Calculated properties

With HSE06 (relaxed in HSE06) + transition-state theory with r2SCAN prefactors, we obtain for an O vacancy holding two H in amorphous In-Ga-Zn oxide (In:Ga:Zn = 5:1:3) (mean over sites) (remark: a learned potential made the glass; not checked against measurements; a larger cell would probably lower r2SCAN's barrier at most sites) a lg of the lowest-barrier 2 metal–H → metal–H + hydroxyl rate in s⁻¹, 0 charge state, 100 °C of -4.4, a lg of the lowest-barrier 2 metal–H → metal–H + hydroxyl rate in s⁻¹, 0 charge state, 250 °C of 0.6 and a lg of the lowest-barrier 2 metal–H → metal–H + hydroxyl rate in s⁻¹, 0 charge state, 400 °C of 3.4.

With HISS + transition-state theory with r2SCAN prefactors, we obtain for H interstitial in amorphous In-Ga-Zn-O (In:Ga:Zn = 10:1:1) (averaged across sites) (remark: a learned potential made the glass; not checked against measurements; in r2SCAN it would probably ionise first at some sites) a log10 of the jump rate in Hz at 100 °C, lowest-barrier H hop between metal neighbours, charge state -1 of 0.9, a log10 of the jump rate in Hz at 250 °C, lowest-barrier H hop between metal neighbours, charge state -1 of 4.4 and a log10 of the jump rate in Hz at 400 °C, lowest-barrier H hop between metal neighbours, charge state -1 of 6.4.